{"formula": "Ru_ad on Ru/Si-terminated RuSi(110) (CsCl type)", "case": "ideal cut", "xc": "r2SCAN meta-GGA", "remark": "not checked against measurements; its lowest form is Ru on Si's site plus Si adatom; uses lower magnetic states in which it wasn't relaxed", "effective formation energy (against the bulk, stoichiometric crystal at 300 °C) [eV]": 3.12}
{"formula": "yttrium–thallium neutral-atom pair in isolation", "case": "lowest electronic state found, head-on collision, by centre-of-mass energy", "xc": "scalar-relativistic CCSD(T)", "remark": "not checked against measurements; lacks spin-orbit coupling, which matters here", "distance of closest approach (at 10 eV) [Å]": 1.871, "distance of closest approach (at 30 eV) [Å]": 1.573, "distance of closest approach (at 100 eV) [Å]": 1.248}
{"formula": "one Y atom on free-standing single-layer 1T-PtSe2 with one Pt atom removed", "xc": "r2SCAN+rVV10", "remark": "this method missed its lab check; the atom pulls one of the sheet's from its place; a much deeper state that heals the lattice may be missing; a lower state that displaces an atom of the sheet isn't counted", "binding energy (at its deepest site, against the free atom, positive if bound) [eV]": 9.32, "energy relative to bulk Y (at its deepest site) [eV]": -4.99, "energy relative to an adatom on the pristine sheet (at its deepest site) [eV]": -4.74}
{"formula": "bare alpha-Al2O3(0001)", "case": "reaction AlCl3(py)2* + 3 H* (on O) → Al vacancy holding 3 H + AlCl3(py)2(g) (py = pyridine) at a top Al atom (originally bonded to 3 O), 1.37 nm² cell", "xc": "RPBE//r2SCAN+rVV10", "remark": "not checked against measurements; a state may be metastable; crowded by its periodic images", "desorption energy of the etch product [eV]": 0.35}
{"formula": "helium–neon neutral-atom pair in isolation", "case": "lowest electronic state found, spin-unrestricted", "xc": "scalar-relativistic r2SCAN", "expectation value of S² (1.2 Å apart)": 0.00, "expectation value of S² (1.3 Å apart)": 0.00, "expectation value of S² (1.4 Å apart)": 0.00, "expectation value of S² (1.5 Å apart)": 0.00, "expectation value of S² (1.6 Å apart)": 0.00, "expectation value of S² (1.8 Å apart)": 0.00}
{"formula": "bare W(110)", "case": "reaction Ru(tmm)(CO)3 → C7H5O3Ru* + H* (by C-H scission; Ru(tmm)(CO)3 = tricarbonyl(trimethylenemethane)ruthenium) at a full inhibitor layer of (dimethylamino)trimethylsilane (bound by SiMe3(NMe2) → SiC5H14N* + ½ H2; 2.0 per nm²), 1.48 nm² cell", "xc": "r2SCAN+rVV10", "remark": "not checked against measurements", "transition-state energy (relative to the separated reactants) [eV]": 0.50, "activation barrier (from the adsorbed state) [eV]": 0.90, "shift of the transition-state energy by the inhibitor (inhibited less uninhibited surface, each at its best site) [eV]": 6.28, "reaction energy (from the separated reactants to the adsorbed products) [eV]": -0.34}
{"formula": "aqueous conversion of [In(C6H8N3O2)(H2O)3]²⁺ (octahedral, singlet, ligand bound by 1 amine N, 1 carboxyl O and 1 ring N, protonated at ring N) to [In(C6H8N3O2)(H2O)4]²⁺ (pentagonal bipyramidal, singlet, ligand bound by 1 amine N, 1 carboxyl O and 1 ring N, protonated at ring N)", "case": "balanced by liquid water; ligand, in any protonation state: L-histidinate", "xc": "ωB97M-V/SMD//B3LYP-D4 with 12 explicit outer waters and a learned potential's vibrations", "remark": "not checked against measurements; unsure by about 10 kJ/mol; a structure keeps a stray imaginary mode", "standard Gibbs energy change at 25 °C [kJ/mol]": 11.0}
{"formula": "clean AlN (11-20)", "case": "reaction Be (adatom) + Al (top layer) → Be (top layer) + Al (adatom) (an adatom's exchange into the top layer), 1.07 nm² cell", "xc": "rev-vdW-DF2//r2SCAN+rVV10", "remark": "not checked against measurements", "activation barrier [eV]": 1.10, "reverse barrier [eV]": 1.76}
{"formula": "amorphous In-Ga-Zn oxide (In:Ga:Zn = 3:1:2)", "case": "O atom (bonded to 4 In at 2.10 to 2.22 Å), defect-free, quenched sample 1", "xc": "LAK on r2SCAN geometries", "remark": "such values missed their lab check; a learned potential made the glass", "quadrupole coupling C_Q of ¹⁷O [MHz]": -1.62}
{"formula": "CCHCHCHCCHO adsorbed on the Mo (111) facet", "xc": "RPBE//rev-vdW-DF2", "remark": "the same calculation in rev-vdW-DF2 missed its lab check", "formation energy (against CH4(g), H2O(g) and H2(g)) [eV]": 7.02}
{"formula": "gas-phase reaction GaCl2(OtBu) → GaCl2(OH) + Me2C=CH2", "xc": "ωB97M-V//PBE0-D3(BJ)", "remark": "not checked against measurements", "reaction enthalpy at 298 K [kJ/mol]": 62.2, "Gibbs energy of reaction at 298 K and 1 bar [kJ/mol]": 7, "Gibbs energy of reaction at 500 K and 1 bar [kJ/mol]": -33, "Gibbs energy of reaction at 700 K and 1 bar [kJ/mol]": -73}
{"formula": "amorphous In-Zn oxide (In:Zn = 5:1)", "case": "O atom (bonded to 4 In; 3.64 Å from the defect) at interstitial H (charge -1; as a hydroxyl; nearest metals In at 2.4 Å, In at 2.6 Å, In at 2.6 Å, In at 2.9 Å and In at 3.0 Å)", "xc": "r2SCAN meta-GGA", "remark": "not checked against measurements; a learned potential made the glass; it may ionize in a larger cell; metals trap two of the electrons, and in HSE06 such forms are almost never as stable as charge +1; includes a lasting rearrangement of the glass; without the cell's charged background, about 0.2 eV higher per unit of positive charge; with the core hole its sign may differ", "initial-state O 1s binding-energy shift (relative to its element's mean in the defect-free film) [eV]": -0.39, "initial-state O 1s binding-energy shift (relative to the same atom without the defect) [eV]": -0.45}
{"formula": "a free-standing (011) film of 8 cation layers cut from polar orthorhombic (Pca21) HfO2", "case": "polar axis c, at -1.5% biaxial strain, with 1 × (OH⁻ added on the positive face and H⁺ added on the negative face) per 36 Å² cell", "xc": "r2SCAN+rVV10", "remark": "not checked against measurements", "change from the bulk in the spacing between cation layers 7 and 8 (counted from the polarization's positive face) [%]": -8.5}
{"formula": "alpha-quartz silica", "sg": "#154", "case": "Be_{Si}, charge -1, spin 1/2, about C1 symmetry, nucleus: Be with 4 O at 1.55 to 1.65 Å, part of the defect, 1.65 Å from the atom with the most spin", "xc": "HSE06 hybrid DFT", "net p spin on the atom (in its PAW sphere) [electrons]": -0.008}
{"formula": "elementary step CH2C(O)CHNCH* + * → CH2C(O)CHNC* + H* on Cu(111)", "xc": "r2SCAN+rVV10//rev-vdW-DF2", "remark": "the same calculation in rev-vdW-DF2 missed its lab check", "activation barrier from the adsorbed reactant [eV]": 0.84}
{"formula": "uncovered (0001) face of ruthenium", "case": "C atom (bonded to 3 H and C) of intact adsorbed EtOH, coverage 0.99 per nm²", "xc": "PBEsol ΔSCF on r2SCAN+rVV10 geometries", "remark": "not checked against measurements", "core-level C 1s binding-energy shift (relative to C bonded to 3 H and C in gaseous EtOH, after adding the adsorbate-free surface's work function) [eV]": -1.06}
{"formula": "diamond cubic silicon", "case": "(Au_{Si} + In_{Si}) complex, net spin 1 μB at charge -1 and 0 μB at charge -2", "xc": "r2SCAN meta-GGA", "remark": "one charge would lose its carrier to a band; this method missed its lab check", "transition level above valence band (-1/-2) [eV]": 0.90, "transition level below conduction band (-1/-2) [eV]": -0.12}
{"formula": "bare (001) face of tetragonal-phase SrTiO3, terminated by a SrO plane", "case": "etch step CF3I(g) → CF3 (on 1 O and 2 Sr) + I (on 2 Sr) (CF3I breaking its C-I bond), 1.21 nm² cell", "xc": "rev-vdW-DF2//r2SCAN+rVV10", "remark": "not checked against measurements", "adsorption energy before reaction (negative if bound) [eV]": -0.88, "reaction energy (from the separated reactants to the product) [eV]": -3.32}
{"formula": "AlN(10-10) passivated with one NH2 group on every outermost Al and one H atom on every outermost N", "case": "band of the antisymmetric N-H stretch of weakly hydrogen-bonded NH2 bonded to Al (one mode per cell) at the reacting site after the step N-H* + Hf(NMe2)4 → N-Hf(NMe2)3* + HNMe2, 0.9 nm² cell", "xc": "rev-vdW-DF2", "remark": "not checked against measurements; the product may have lower forms", "infrared intensity (per cell, field normal to the surface) [km/mol]": 0.2}
{"formula": "the gas-phase ion-pair formation e⁻ + IrCl2Br2 → IrClBr2⁺ + Cl⁻ + e⁻", "xc": "ωB97M-V//ωB97X-D3(BJ)", "remark": "not checked against measurements; a ground state's spin is unsure", "thermochemical threshold energy at 0 K [eV]": 8.02}
{"formula": "amorphous form of InGaZnO4", "case": "Zn atom (bonded to 4 O; 3.43 Å from the defect) at interstitial H (charge -1; as a hydroxyl; nearest metals Zn at 2.6 Å, Zn at 2.7 Å, In at 2.7 Å, In at 2.9 Å and Zn at 3.4 Å)", "xc": "LAK on r2SCAN geometries", "remark": "such values missed their lab check; a learned potential made the glass; it may ionize in a larger cell; metals trap two of the electrons, and in HSE06 such forms are almost never as stable as charge +1", "quadrupole coupling C_Q of ⁶⁷Zn [MHz]": -22.1}
{"formula": "gas-phase dissociative ionization e⁻ + SiMe3(SMe) → SiMe3⁺ + SMe + 2 e⁻", "xc": "r2SCAN-D4//ωB97X-D3(BJ)", "remark": "not checked against measurements", "thermochemical threshold energy at 0 K [eV]": 9.94}
{"formula": "Al-terminated Al3Ta(110) with one Ta atom 4.0 Å below the surface replaced by O", "case": "O relaxes off the site", "xc": "r2SCAN+rVV10 on rescaled rev-vdW-DF2 geometries", "remark": "the same calculation in rev-vdW-DF2 missed its lab check on pure metals", "substitution energy (O taken from gaseous H2O minus H2, Ta returned to solid Ta) [eV]": 0.97}
{"formula": "calcium–niobium neutral-atom pair in isolation", "case": "lowest electronic state found, spin-unrestricted", "xc": "scalar-relativistic LDA", "remark": "unlike r2SCAN's", "net number of unpaired spins (0.25 Å apart)": 1, "net number of unpaired spins (1.8 Å apart)": 1}